When the scandium iridium telluride Sc6IrTe2 [P-62m, hexagonal] is calculated with DFT-r2SCAN, the DOS(E_F) (with SOC) is 0.97 per eV per atom. We ran r²SCAN with HSE06 band edges on the point defect F_O in BaBe2Si2O7 [Pmn2_1, orthorhombic] (site 4b, x/a = 0.13, y/b = 0.73, z/c = 0.86) and found that its (−/+) CTL above the VBM is 5.89 eV and its (−/+) CTL below the CBM is 1.75 eV.